Calculations on a neutral missing Ni atom (v_Ni) in RuNiAl2 [P4/mmm, No. 123] (32-atom supercell at -3% (001) epitaxial strain) with DFT-PBEsol yield a density of states within about 0.4 eV of the Fermi level of 0.409 states/eV per atom.
Calculations on neutral S on the Re site in Re3As2S3 [No. 189] (24-atom host supercell) with DFT-PBEsol yield a density of states within about 0.4 eV of the Fermi level of 0.569 states/eV per atom.
Calculations on substitutional Nb on the Hf site (Nb_Hf) (site 1 of 2) in Ni3Ti-type HfPt3 (1 of 8 replaced) with DFT-PBEsol yield a density of states within about 0.4 eV of the Fermi level of 0.272 states/eV per atom.
Calculations on Ge substituting for Si (site 1 of 2) in PtPdSi2 [P21/m] (under -3% of biaxial strain in the (010) plane (on the ordered crystal's own axes), 6.25% Ge) with DFT-PBE yield a density of states within about 0.4 eV of the Fermi level of 0.231 states/eV per atom.
Calculations on Si2CGe [Pmc21, No. 26] with DFT (r2SCAN) yield a density of states within about 0.4 eV of the Fermi level of 0.078 states/eV per atom.
Calculations on TiMoCS [P-6m2, No. 187] with DFT-PBE yield a density of states within about 0.4 eV of the Fermi level of 0.497 states/eV per atom.
With PW91, we obtain for SnSi3 [P3m1, No. 156] a density of states within about 0.4 eV of the Fermi level of 0.080 states/eV per atom.
Calculations on a 2D sheet of ZrTe2 with DFT (LDA) yield a density of states within about 0.4 eV of the Fermi level of 0.320 states/eV per atom.
Calculations on substitutional Sn on the Sb site (Sn_Sb) in beta-Sn-type InSb (25% Sn-doped, under -0.8% (001) epitaxial strain) with DFT (r2SCAN) yield a density of states within about 0.4 eV of the Fermi level of 0.374 states/eV per atom.
Calculations on substitutional Nb on the Ta site (Nb_Ta) in TaRu2Al [P4/mmm, No. 123] (1 of 8 replaced) with DFT (r2SCAN) yield a density of states within about 0.4 eV of the Fermi level of 0.229 states/eV per atom.
Calculations on the neutral vacancy (v_Cu) in Cu (27 atoms/cell) with PBE+D4 yield a density of states within about 0.4 eV of the Fermi level of 0.267 states/eV per atom.
With PBE+D3(BJ), we obtain for TiPt3SSe7 [P3m1, No. 156] (remark: doubtful) a density of states within about 0.4 eV of the Fermi level of 0.283 states/eV per atom and a spin polarisation near the Fermi level of 14.38 %.